First-principles data

crystal; symmetry; theory; remark; static dielectric constant ε0
AlGaInN3; P3m1; PBEsol; doubtful; 12
AlGa3InP5; Cm; r2SCAN; -; 11